Simulation summary

formula, symmetry, theory, result
Ba2PdAuSb2, P-6m2, r2SCAN+rVV10, minimum Au–Sb interatomic distance 2.69 Å; minimum Pd–Sb interatomic distance 2.69 Å; minimum Ba–Pd interatomic distance 3.57 Å
FeSi2, Cmce, r²SCAN, minimum Fe–Si interatomic distance 2.31 Å
Ba2SrMg2, Cmmm, r²SCAN, minimum Sr–Mg interatomic distance 3.62 Å; minimum Ba–Mg interatomic distance 3.76 Å
Sc2MnZn, P4/mmm, r²SCAN, minimum Sc–Mn interatomic distance 2.91 Å; minimum Sc–Zn interatomic distance 2.91 Å
Zr4Ga3Al, Pmm2, r²SCAN, minimum Ga–Al interatomic distance 2.52 Å; smallest gallium–gallium separation d_min 2.53 Å; minimum Zr–Ga interatomic distance 2.82 Å
ScMgRhGa, F-43m, r²SCAN, minimum Mg–Rh interatomic distance 2.79 Å; minimum Sc–Ga interatomic distance 2.79 Å; minimum Sc–Rh interatomic distance 2.79 Å
ZrTiCu2Sn4, P4mm, r²SCAN, minimum Cu–Sn interatomic distance 2.60 Å; smallest tin–tin separation d_min 2.92 Å; minimum Ti–Sn interatomic distance 2.98 Å; minimum Zr–Sn interatomic distance 3.01 Å
ReTc, P-6m2, r²SCAN, minimum Re–Tc interatomic distance 2.72 Å
RbMg4AsP2, P4/mmm, r2SCAN+rVV10, minimum Mg–P interatomic distance 2.52 Å; minimum Mg–As interatomic distance 2.76 Å; minimum Rb–P interatomic distance 3.80 Å
Na3Pb2NbS6, C2/m, r²SCAN, minimum Nb–S interatomic distance 2.48 Å; minimum Na–S interatomic distance 2.81 Å; minimum Pb–S interatomic distance 2.88 Å
ZnB2S4O16, P21/c, r²SCAN, minimum S–O interatomic distance 1.42 Å; minimum B–O interatomic distance 1.45 Å; minimum Zn–O interatomic distance 2.01 Å
Fr3VOF5, I4mm, r2SCAN+U, minimum V–O interatomic distance 1.65 Å; minimum V–F interatomic distance 1.94 Å; minimum Fr–F interatomic distance 2.85 Å
Ca2Pd2Zn3, C2/m, r²SCAN, minimum Pd–Zn interatomic distance 2.57 Å; minimum Ca–Pd interatomic distance 2.89 Å
Cs2Pd3Te4, Fmmm, r2SCAN+rVV10, minimum Pd–Te interatomic distance 2.63 Å; minimum Cs–Te interatomic distance 3.95 Å
CaPt2Sn2, P4/nmm, r²SCAN, minimum Pt–Sn interatomic distance 2.60 Å; minimum Ca–Sn interatomic distance 3.45 Å
Na3Sr(BO3)2, P-3m1, r²SCAN, minimum B–O interatomic distance 1.36 Å; minimum Na–O interatomic distance 2.33 Å; minimum Sr–O interatomic distance 2.47 Å; minimum Na–B interatomic distance 2.73 Å
K3Ag2CrF9, P-3m1, r2SCAN+U, minimum Cr–F interatomic distance 1.91 Å; minimum Ag–F interatomic distance 2.20 Å; minimum K–F interatomic distance 2.84 Å
Rb2CaH2Cl2, I4/mmm, r2SCAN+rVV10, minimum Ca–H interatomic distance 2.29 Å; minimum Ca–Cl interatomic distance 2.72 Å; minimum Rb–H interatomic distance 3.23 Å
BaPt3Al5, Cmcm, r²SCAN, minimum Pt–Al interatomic distance 2.47 Å; minimum Ba–Pt interatomic distance 3.54 Å
Sc6RuP2, P-62m, r²SCAN, minimum Sc–Ru interatomic distance 2.65 Å; minimum Sc–P interatomic distance 2.74 Å
K2ZnMnCl6, R-3, r2SCAN+U, minimum Zn–Cl interatomic distance 2.46 Å; minimum Mn–Cl interatomic distance 2.53 Å; minimum K–Cl interatomic distance 3.15 Å
Rb2KZnCl5, I4/mcm, r2SCAN+rVV10, minimum Zn–Cl interatomic distance 2.25 Å; minimum Rb–Cl interatomic distance 3.19 Å; minimum K–Cl interatomic distance 3.51 Å
Ca5Co2N6, C2/c, r²SCAN, minimum Co–N interatomic distance 1.82 Å; minimum Ca–N interatomic distance 2.33 Å
AcIO4, P21/c, r²SCAN, minimum I–O interatomic distance 1.85 Å; minimum Ac–O interatomic distance 2.51 Å
C17H14AgClN2O5, P21/m, r2SCAN+rVV10, minimum C–H interatomic distance 1.08 Å; smallest carbon–carbon separation d_min 1.22 Å; minimum C–O interatomic distance 1.22 Å; minimum C–N interatomic distance 1.34 Å; minimum O–Cl interatomic distance 1.45 Å; minimum Ag–N interatomic distance 2.15 Å
Sc3Ag9Zn2, Immm, r²SCAN, minimum Ag–Zn interatomic distance 2.68 Å; smallest silver–silver separation d_min 2.76 Å; minimum Sc–Ag interatomic distance 2.81 Å
Hf6FeAl2, P-62m, r²SCAN, minimum Hf–Fe interatomic distance 2.57 Å; minimum Hf–Al interatomic distance 2.92 Å
Ba5Sr3, Pmm2, r²SCAN, minimum Ba–Sr interatomic distance 4.39 Å; smallest strontium–strontium separation d_min 4.41 Å; smallest barium–barium separation d_min 4.43 Å
Mg2Ni2AuZn5, P4/mbm, r²SCAN, minimum Ni–Zn interatomic distance 2.40 Å; minimum Mg–Ni interatomic distance 2.57 Å; minimum Au–Zn interatomic distance 2.72 Å
Ba3SrAu4, Im-3m, r²SCAN, minimum Ba–Au interatomic distance 3.42 Å; minimum Sr–Au interatomic distance 3.42 Å
Mg16TiAl12, I-43m, r²SCAN, smallest aluminum–aluminum separation d_min 2.63 Å; minimum Mg–Al interatomic distance 2.88 Å; smallest magnesium–magnesium separation d_min 3.03 Å; minimum Mg–Ti interatomic distance 3.09 Å
FeCo4Zn, Cmmm, r²SCAN, smallest cobalt–cobalt separation d_min 2.37 Å; minimum Co–Zn interatomic distance 2.48 Å; minimum Fe–Co interatomic distance 2.48 Å